Simulation summary

We ran r2SCAN+rVV10 on KBaPb6 (P-6m2, #187) (treated as non-magnetic) and found that its E_f is -0.3 eV/atom.
When matlockite-type calcium hydride bromide is calculated with PBE, the magnetization M is 0.0 Bohr magnetons per atom.
When Ni3InGaSe2 (R-3m, #166) is calculated with r²SCAN, the average volume per atom is 16 Å³/atom.
When double perovskite Ca2FeSbO6 is calculated with constrained RPA (on PBEsol's bands without spin), the U_cRPA (frontier d bands) is 3.3 eV, the on-site exchange interaction J of the frontier d bands in the constrained random-phase approximation is 0.43 eV, the frontier d-band interaction-to-bandwidth ratio U/W (cRPA) is 1.57 and the energy cost of moving an electron between two ions divided by the hopping broadening of its orbitals is 4.27.
We ran r²SCAN on Gd2ZnSb4 (P-4m2, #115) and found that its E_f is -0.8 eV/atom.
When NbNi5I2 (I4/mmm) is calculated with r2SCAN+rVV10, the average volume per atom is 18 Å³/atom.
When Co2NbSn (Fm-3m, #225) is calculated with PBEsol+DMFT at 600 K with a fixed double counting, the minimum of the magnetic-ion character at the VBM and at the CBM (DMFT, 0 if gapless or if the gap is set by a wide band) is 0.0 % and the mean long-time local moment on cobalt in dynamical mean-field theory is 0.6 μB.
We ran PBE on HfNiAl (P-62m) and found that its magnetization M is 0.0 Bohr magnetons per atom.
When LiNi2O4 (Fd-3m) is calculated with r2SCANh, the maximum local moment m_max is 0.59 μB, the volume magnetization μ_0M is 0.00 T and the energy of the lowest non-ferromagnetic order relative to the ferromagnetic state is -1 meV per magnetic atom.
When Ti4FeB6 (Cmmm, #65) (compare: mixture) is calculated with BEEF-vdW, the energy of formation ΔE_f at the BEEF-vdW level is -0.918 eV/atom, the Bayesian error estimate for the energy of formation (BEEF-vdW) is 0.080 eV/atom, the ensemble error estimate for the energy with respect to the mixture of competing phases is 8 meV/atom and the proportion of ensemble members predicting it to be more stable than the competing-phase mixture is 1 %.
When K2MgGe4 (Fddd, #70) is calculated with r²SCAN, the ρ_calc is 2.83 g/cc and the cohesive energy is 2.82 eV/atom.
We ran r2SCAN+rVV10 on BaAg4TeSe2 (Cmcm, #63) and found that its theoretical bandgap energy is 0.3 eV.
We ran PBE on TiVRh4Ga2 (P4/mmm) and found that its ρ_calc is 9.50 g/cc, its energy relative to competing phases is 47 meV/atom, its cohesive energy is 5.51 eV/atom and its density of states at the Fermi level is 1.24 per eV per atom.
We ran r2SCANh on Na2TiTeO6 (R3, #146) and found that its theoretical direct band gap is 4.31 eV and its ρ_calc is 4.30 g/cc.
We ran r²SCAN on Co2F7 (P1, #1) and found that its ρ_calc is 3.80 g/cc, its energy relative to competing phases is 65 meV/atom and its cohesive energy is 3.64 eV/atom.
We ran r2SCAN+rVV10 on Co2O(PO4) (C2/c, #15) and found that its energy relative to competing phases is 14 meV/atom.
When LuCd2NbO6 (R3, #146) is calculated with HSE06, the magnetization M is 0.0 Bohr magnetons per atom.
We ran r²SCAN on Li2Ca3 (I4/mmm) and found that its E_f is 0.1 eV/atom.
We ran r²SCAN on InNb6S8 (P-6, #174) and found that its ρ_calc is 5.60 g/cc, its energy relative to competing phases is -6 meV/atom, its cohesive energy is 5.53 eV/atom and its density of states at the Fermi level is 0.19 per eV per atom.
When Ag4GeS4 (I-4, #82) is calculated with PBE, the magnetization M is 0.0 Bohr magnetons per atom.
We ran r²SCAN on InAlN2 (Cm, #8) and found that its E_f is -0.8 eV/atom.
When WSiB (Pnma) is calculated with r²SCAN, the theoretical bandgap energy is 0.0 eV.
We ran PBE on rubidium hexafluorozirconate (Rb2ZrF6) (P-3m1, #164) and found that its ρ_calc is 3.72 g/cc, its energy relative to competing phases is -14 meV/atom and its cohesive energy is 5.04 eV/atom.
We ran PBE on Sc5MnSi4 (C2/m, #12) and found that its E_f is -0.7 eV/atom.